Simulation summary

PET-OMAD-S (machine-learned potential) predicts that Mg$_{2}$YSi$_{2}$ (P4/mmm, #123) (biaxially strained by +0.8% in the (001) plane) has an E(ε) − E(0) of 1.246 meV per atom and a direction-averaged in-plane stress σ$_{ip}$ (positive for tension) of 1.246 GPa.

r²SCAN predicts that MoN$_{2}$ (P6$_{3}$/mmc, #194) (external pressure of 10 GPa) has a unit-cell edge length a of 2.882 Å, a cell length c of 7.687 Å, a density of 7.445 g/cm³, an average nearest-neighbor distance of 1.605 Å, a shortest N–neighbor distance in the first coordination shell of 1.370 Å and a longest N–neighbour distance in the first coordination sphere of 1.370 Å.

GW (G₀W₀@PBEsol) predicts that In$_{4}$Al$_{3}$P$_{6}$Sb (Cm, #8) ([001], [010] shear strain component = +1.5%) has a computed E$_{g}$ of 1.68 eV.

DFT-LDA gives SnMoTe4 (Cm) an atomic volume of 26.7 Å^3/atom.